Calculations on Hf on Al's site next to Sc on Al's site in wurtzite AlN in P63mc (charge -1, spin 1, about Cs symmetry) with PBEsol on HSE06 geometries yield a total aluminum spin population of 0.38 electrons, a total hafnium spin population of 0.61 electrons, a total nitrogen spin population of 0.49 electrons and a total scandium spin population of 0.53 electrons.

With optB86b-vdW on r2SCAN geometries, we obtain for interstitial Ag in VN in P-6m2 (remark: not checked against measurements; it pushes an atom of V off its site) an Ag defect formation energy (reference: elemental bulk Ag) of 14.88 eV.

Calculations on a C atom (in C9H15Pt; bonded to 2 H and C, and to Pt of the surface) of the adsorbed product of the step Pt(MeCp)Me3 → C9H15Pt* + H* (Pt(MeCp)Me3 dissociates at a C-H bond of the ring's methyl) on Pt(111), with a quarter layer of O in fcc hollows (2×2) (coverage 0.94 per nm²) with r2SCAN ΔSCF on r2SCAN+rVV10 geometries (remark: not checked against measurements; the program warned about the relaxation's electronic state; the product may have lower forms) yield a core-level C 1s binding-energy shift (relative to C bonded to H, 2 C and Pt in gaseous Pt(MeCp)Me3, C-C 1.43 Å, C-Pt 2.33 Å, after adding the adsorbate-free surface's work function) of -0.54 eV, an initial-state part of the C 1s shift (relative to C bonded to H, 2 C and Pt in gaseous Pt(MeCp)Me3, C-C 1.43 Å, C-Pt 2.33 Å, after adding the adsorbate-free surface's work function) of 1.56 eV and a final-state (screening) part of the C 1s shift (relative to C bonded to H, 2 C and Pt in gaseous Pt(MeCp)Me3, C-C 1.43 Å, C-Pt 2.33 Å, after adding the adsorbate-free surface's work function) of -2.10 eV.

Calculations on Ge at the Σ11 (113)[1-10] symmetric tilt grain boundary in fcc Rh (one solute atom per 0.84 nm²) with r2SCAN (remark: only its sign was checked against measurements) yield a Rice-Wang change in work of separation per solute atom, solute at its most stable site on either fracture surface (negative if embrittling) of -1.09 eV and a ΔW_sep (solute at its lowest-energy fracture-surface site) of -0.21 J/m².

With PBEsol on HSE06 geometries, we obtain for Al on Hf's site next to N on O's site in HfO2 in Pca21 (charge +3, spin 1/2, on the O site with 3 Hf at a mean 2.10 Å, about C1 symmetry, nucleus: Hf with 7 O at 2.09 to 2.25 Å, 3.17 Å from the atom with the most spin) (remark: the electron may be partly the host's own) a Voronoi atomic spin population ρ of 0.006 electrons.

Calculations on 2H-WSe2:Sb (P63/mmc, [Sb] = 3.2×10²⁰ cm⁻³, 1% of Se sites) (bulk layered host at its undoped r2SCAN+rVV10 lattice constants, regularly spaced neutral dopants, without spin-orbit effects) with LAK on r2SCAN+rVV10 geometries (remark: the same calculation in HSE06 missed its lab check) yield a Drude optical mass parallel to c for the rigid valence bands of the undoped host with the same number of holes of 0.886 m0 and a rigid-band basal-plane (⊥ c) hole optical mass of the dopant-free host at the same carrier concentration of 0.801 m0.

Calculations on MoCl5 adsorbed on bare Ni(111) (coverage 1.20 per nm², intact) with rev-vdW-DF2 yield a d_min(Mo_ads-Ni_surf) of 2.34 angstrom.

Calculations on a shorted capacitor of polar (Pca21) Hf0.5Zr0.5O2 (001) between RuAl(110) electrodes (8 cation planes thick, ordered alloy, CsCl-type RuAl strained to fit the film, abrupt single-domain model, polarization counted from cubic fluorite, with 1 O added for each outermost cation at its top interface) with r2SCAN+rVV10 (remark: not checked against measurements; an electrode reconstructed; such voltages were far off in lab checks, mostly with the wrong sign) yield a V_bi at D = 0 (top electron barrier minus bottom) of -0.08 V.

With harmonic transition-state theory on RPBE//rev-vdW-DF2, we obtain for *MoI4 → *MoI3 + *I on Mo(110) predosed with hydrogen to 10.7 atoms nm⁻² (surface cell area 1.12 nm²) (remark: the barrier may be too high, as the path starts above the reactants' lowest state; any barrier to entering the layer is left out; may be too fast, as any rise to the separated fragments isn't counted) a log10(s_r) at 300 °C, with s_r the reactive sticking coefficient without blocking by the layer of 0.0.

With r2SCAN ΔSCF on r2SCAN+rVV10 geometries, we obtain for an N atom (bonded to 2 H and C, and to Ta of the surface) of intact adsorbed aniline on bare Ta(110) (coverage 0.81 per nm²) (remark: its lab check passed, but had no case like this) a N 1s core-level binding energy relative to E_F (calibrated against one experimental peak) of 400.80 eV.

Calculations on an O atom (bonded to 3 In at 2.07 to 2.14 Å) in amorphous In-Ga-Zn oxide (In:Ga:Zn = 10:1:1) (defect-free, quenched sample 7) with HSE06 on r2SCAN geometries (remark: such values missed their lab check; a learned potential made the glass) yield a ¹⁷O NMR quadrupolar coupling parameter C_Q of 4.94 MHz.

With rev-vdW-DF2, we obtain for Nb adatom on θ-TaN(0001) with 1 ML NH at the next N sites (remark: the adatom is metastable, as it's lower once it enters or rearranges the surface; it has partly or wholly broken a bond of the surface; an idealized termination) a nearest-neighbor H distance at the lowest-energy site of 1.87 angstrom, a vertical distance above the outermost atom of the clean surface, at the minimum-energy site of 0.10 angstrom, a Bader charge at the lowest-energy site of 1.92 e and an adatom local spin magnetic moment, magnitude, by Hirshfeld analysis at the energetically most favorable site of 0.00 Bohr magnetons.

With r2SCAN, we obtain for Sn substituting for Zn at a mixed (a+c) threading dislocation in ZnO (zinc(II) oxide) in P6_3mc, hexagonal (1/3⟨11-23⟩ dislocation on (1-100), line parallel to [0001], energetically preferred core among those found, defect–defect distance along the line 10.4 Å) a nearest-neighbor distance of Sn in bulk, q = +2 of 1.97 angstrom and a Löwdin charge of Sn in the bulk, charge state +2 of 1.56 e.

Calculations on Ge–Ge bond scission by HF2⁻ in water for the germanium model cluster GeH2(GeH3)–GeH3 (explicit solvation by 4 extra waters, 1 molar etchant, direct channel, not via an adduct) with ωB97M-V/C-PCM//B3LYP-D4 (remark: this method missed its lab check; no saddle was found, so a constrained structure stands in for it) yield a Gibbs free energy change from the isolated reactants to the first transition state, where the germanium–fluorine bond forms and the germanium–germanium bond breaks, at 25 °C of 143.2 kJ/mol.

With optB88-vdW//rev-vdW-DF2, we obtain for the reaction Ru(C6H6)(chd)* → Ru(cyclo[CCHCHCHCHCH])(chd)* + H* on Al-terminated RuAl(100) precovered with 6.2 CH3 per nm² (1.61 nm² cell, chd: 1,3-cyclohexadiene) (remark: the same calculation in rev-vdW-DF2 missed its lab check on clean surfaces' barriers; the barrier may be too high, as the path starts above the reactants' lowest state; it binds differently on the clean surface) a ΔE_a,app (covered − clean), with gas-phase reference states of 1.38 eV.

With optB88-vdW//rev-vdW-DF2, we obtain for Ru(EtCp)(dmpd) adsorbed on Ru(10-15) precovered with 1.2 dmpd per nm² (1.69 nm² cell, dmpd: 2,4-dimethylpentadienyl) (remark: the same calculation in rev-vdW-DF2 missed its lab check on clean surfaces) an adsorption energy E_ads (negative = bound) of -2.13 eV and a shift in adsorption energy vs. the clean surface (positive if weaker) of 2.05 eV.